First-principles data

Crystal  Symmetry  Case  Method  Remark  Phonon frequency f_50 at 50% of the accumulated κph [THz]  Phonon mean free path at 50% cumulative thermal conductivity [nm]
4H-carborundum  P63mc, hexagonal  fluorine-for-carbon substitution, 4H polytype, hexagonal (h) C site, charge +3, no free-carrier scattering, 1e20 defects/cm³, 300 K, relaxation-time approximation  r2SCAN + T-matrix and Boltzmann transport  this method missed its lab check on dopants that give free carriers; the defect's scattering is probably a little low; rough, as a distortion around the defect is nearly unstable  2.6  1100
cubic diamond (carbon)  -  nitrogen in an interstitial position, neutral, 1 unpaired electron, 1e20 defects/cm³, 300 K, relaxation-time approximation  r2SCAN + T-matrix and Boltzmann transport  this method missed its lab check; leaves out scattering by the defect's spin or reorientation  6.3  1400